Computed values

compound; space group; theory; result
Li16Nb2ON8; R-3; DFT (r2SCAN); "rms displacement along one axis at 298 K (Li) 0.107 Å; rms displacement along one axis at 298 K (Nb) 0.058 Å; rms displacement along one axis at 298 K (O) 0.077 Å; rms displacement along one axis at 298 K (N) 0.078 Å"
LT-Li6PS5I; -; DFT (r2SCAN); "rms displacement along one axis at 298 K (Li) 0.175 Å; rms displacement along one axis at 298 K (P) 0.106 Å; rms displacement along one axis at 298 K (S) 0.123 Å; rms displacement along one axis at 298 K (I) 0.139 Å"
La3GaOS5; Pnma; DFT (r2SCAN); "rms displacement along one axis at 298 K (La) 0.082 Å; rms displacement along one axis at 298 K (Ga) 0.088 Å; rms displacement along one axis at 298 K (O) 0.087 Å; rms displacement along one axis at 298 K (S) 0.093 Å"
Sc6TeO12; R-3; DFT (r2SCAN); "rms displacement along one axis at 298 K (Sc) 0.066 Å; rms displacement along one axis at 298 K (Te) 0.049 Å; rms displacement along one axis at 298 K (O) 0.076 Å"
alpha′-AlH3; -; DFT (r2SCAN); "rms displacement along one axis at 298 K (Al) 0.084 Å; rms displacement along one axis at 298 K (H) 0.154 Å"
praseodymium zirconium oxide (Pr2Zr2O7); Fd-3m; DFT (r2SCAN); "rms displacement along one axis at 298 K (Pr) 0.087 Å; rms displacement along one axis at 298 K (Zr) 0.061 Å; rms displacement along one axis at 298 K (O) 0.080 Å"
barium magnesium phosphide (BaMg2P2); P-3m1; r2SCAN+rVV10; "rms displacement along one axis at 298 K (Ba) 0.091 Å; rms displacement along one axis at 298 K (Mg) 0.094 Å; rms displacement along one axis at 298 K (P) 0.084 Å"
titanium selenide (TiSe3); P2_1/m; r2SCAN+rVV10; "rms displacement along one axis at 298 K (Ti) 0.089 Å; rms displacement along one axis at 298 K (Se) 0.106 Å"